Pt₃Ag₅ [R3̄m, No. 166]; PBEsol (remark: doubtful); density of states N(E) averaged over approximately EF ± 0.2 eV: 0.384 states/eV per atom
CsAuSe [Cmcm, No. 63]; BEEF-vdW; formation energy per atom: -0.83 eV/atom
BaRh₃B₂ [P6/mmm, No. 191], +1% biaxial strain in the (0001) plane; r²SCAN (remark: without LO-TO splitting); top zone-centre optical mode: 539 1/cm
Hf6O [P-31m]; r²SCAN; formation energy per atom: -0.88 eV/atom